Calculated properties

We ran ωB97M-V/SMD//B3LYP-D4 with no outer waters on [Bi(C6H5O2)(H2O)6]²⁺(aq) (distorted pentagonal bipyramidal, singlet, ligand bound by 1 phenolic O, protonated at phenolic O; ligand, in any protonation state: catecholate) and found that its bond order (Wiberg) between Bi and the ligand phenolic O is 0.57, its lowest Bi–H2O bond order (Wiberg) is 0.13 and its max Wiberg BO for Bi–aqua bonds is 0.26.